We ran GGA-PBE on rhombohedral GaIn₂ScO₆ in R3, no. 146 and found that its lattice parameter a is 5.406 Å and its lattice parameter c is 14.38 Å. We ran PET-OMAD-S (machine-learned potential) on Cd3Zn2S2Se3 in Cm and found that its VRH shear modulus G is 20.56 GPa and its E_VRH is 55.23 GPa. We ran LDA on AgAl in P-6m2 and found that its N(E) within ~0.2 eV of E_F is 0.258 states/eV per atom and its mean magnitude of the group velocity on the Fermi surface is 9.959 10⁵ m/s. We ran GGA-PBE on the (101̄0) surface plane of NiAs-type MgTe in P6₃/mmc, no. 194 (film 18.1 angstroms in thickness) and found that its calculated energy band gap is 1.2 eV. Experimentally, bulk MgTe (phase not stated) has a band gap of 3.6 eV. When cubic B₄AsN₃ in P4̄3m, no. 215 is calculated with GFN1-xTB (tight binding), the polycrystalline transverse sound velocity is 7.106 km s⁻¹ and the θ_D from elastic constants is 1180 K. When orthorhombic Al₄GaP₃As₂ in Imm2, no. 44 is calculated with PET-MAD-S 1.6 (machine-learned potential), the average volume per atom is 21 Å³ per atom. When a substitutional cadmium impurity at the aluminum site in cubic TaAlBa₂O₆ in Fm3̄m, no. 225 (sublattice concentration 1/4) is calculated with r²SCAN (remark: doubtful), the net magnetic moment of the simulation cell (spin only) is 1 μB and the maximum spin magnetic moment on a single atom is 0.151 μB. We ran GGA-PBEsol on the (101̄0) surface plane of trigonal AlSc₂N₃ in P3̄m1, no. 164 (film 5.4 angstroms in thickness) and found that its electron affinity (EA) is 3.2 eV. When Mn substituting for Mo in NbMoAl10 in R-3 (1 in 4) is calculated with r2SCAN+rVV10, the N(E) within ~0.4 eV of E_F is 0.228 states/eV per atom and the near-E_F spin polarization is -0.44 %. We ran PBE+D3 on a neutral sulfur vacancy defect in rhombohedral HgPbSTe in R3m, no. 160 (vs. pure elements, 32 atoms/cell) (remark: doubtful: it includes the strain energy of another functional's geometry) and found that its defect formation energy is 1.1 eV. When the (1 1 0) surface plane of cubic TiH₂ (film 9.3 angstroms in thickness) is calculated with RPBE, the E_vac − E_F is 2.5 eV. When trigonal Ta₃Ca₂BaO₉ in P3̄m1, no. 164 is calculated with GGA-PBEsol, the average volume per atom is 13 Å³ per atom. We ran MACE-MPA-0 (machine-learned potential) on the (112̄0) surface plane of trigonal Hg₂CdSeTe₂ in P3m1, no. 156 (film 9.2 angstroms in thickness) and found that its specific surface energy is 0.1 J m-2. When cubic Bi₃Na in Pm3̄m, no. 221 is calculated with LDA, the N(E) within ~0.4 eV of E_F is 0.558 states/eV per atom. When monoclinic HfCs₂S₃ in P2₁/m, no. 11 is calculated with GGA-PBE (remark: doubtful: it includes the strain energy of another functional's geometry), the ΔE_f is -1.4 eV per atom. When a substitutional aluminum impurity at the silicon site (site 2 of 3) in monoclinic Ge₃Si₃N₈ in Pm, no. 6 (sublattice concentration 1/6) is calculated with GGA-PBE (remark: doubtful: it includes the strain energy of another functional's geometry), the substitutional energy is 0.9 eV. We ran r²SCAN on In substituting for Si (next to 4 Co, 2 Pt and 2 Si) in CoPtSi2 in Pmc21 (12.5% In) and found that its N(E) within ~0.4 eV of E_F is 0.263 states/eV per atom. We ran MACE-MPA-0 (machine-learned potential) on rhombohedral Sn₄ZnMgCd₂O₁₂ in R3, no. 146 and found that its average volume per atom is 13 Å³ per atom. When tetragonal Bi₂Ca₄O in I4/mmm, no. 139 is calculated with MACE-MPA-0 (machine-learned potential), the average volume per atom is 27 Å³ per atom. When orthorhombic W₂Ta₂CN₃ in Imm2, no. 44 is calculated with GGA-PBEsol, the average volume per atom is 10 Å³ per atom. When triclinic Hg₃Cd₅SSeTe₆ in P1, no. 1 is calculated with MACE-MPA-0+D3(BJ) (machine-learned potential), the bulk modulus B_0 is 41 GPa. We ran LDA on the (1 0 0) surface plane of tetragonal Ni₂FeMn in I4̄m2, no. 119 (film 5.2 angstroms in thickness) (remark: not the ground state; doubtful) and found that its magnetic moment is 1.2 μB/atom. When a substitutional aluminum impurity at the zinc site in cubic Zn₃CdS₄ in P4̄3m, no. 215 (sublattice concentration 1/12) is calculated with GGA-PBE, the lattice parameter a is 5.587 Å, the doped-site bond distance d_avg, averaged over the 4 nearest neighbours is 2.311 Å and the relative change in volume per atom is 1.587 %. When cubic ZrCe₃O₈ in Pm3̄m, no. 221 is calculated with GGA-PBE, the VRH shear modulus G is 75.45 GPa, the E_VRH is 199.6 GPa, the maximum zone-centre vibrational frequency of the computational cell is 585.7 cm-1, the ν_VRH is 0.323, the v_L (polycrystal) is 6.500 km s⁻¹ and the polycrystalline transverse sound velocity is 3.325 km s⁻¹. We ran r²SCAN on the (0 1 0) surface plane of orthorhombic Sn₂Zr in Fddd, no. 70 (film 9.7 angstroms in thickness) and found that its E_vac − E_F is 4.3 eV. We ran LDA on a neutral germanium vacancy defect in trigonal GeSi₂ in P3̄m1, no. 164 (in-plane biaxial strain of +1%, (0001) orientation (pseudocubic {111}), 24-atom simulation cell, Si-rich growth conditions) (remark: doubtful) and found that its defect formation energy is 3.3 eV. When the (0 0 1) surface plane of monoclinic CuCo₂ in C2/m, no. 12 (film 11.3 angstroms in thickness) is calculated with RPBE (remark: doubtful: it includes the strain energy of another functional's geometry), the specific surface energy is 1.6 J m-2. When the (1 1 0) surface plane of orthorhombic MoWSi₄ in Cmme, no. 67 (film 3.9 angstroms in thickness) is calculated with WC, the calculated energy band gap is 0.0 eV. When a film, in (001) orientation, of Ru (thickness ≈ 9 Å, Ir substituted for the outermost Ru) is calculated with GGA-PBEsol, the mean nearest-neighbour (NN) spacing is 2.628 Å, the vertical height h between the lowest and highest atoms is 7.431 Å and the substituent–host nearest-neighbor distance in the film is 2.619 Å. We ran GGA-PBE on a neutral S-on-Te antisite in a sheet of Y2Te2S (35-atom cell) and found that its ionization potential is 5.8 eV. When a film, in (0001) orientation, of CdMg₃ (thickness ≈ 10 Å, Pd substituted for the outermost Cd) is calculated with optB86b-vdW (remark: doubtful), the N(E) within ~0.2 eV of E_F is 0.488 states/eV per atom. When a film, in (112̄0) orientation, of TaN (thickness ≈ 7 Å, V substituted for the outermost Ta) is calculated with r²SCAN, the N(E) within ~0.2 eV of E_F is 0.168 states/eV per atom, the near-E_F spin polarization is 19.40 % and the maximum spin magnetic moment on a single atom is 1.244 μB.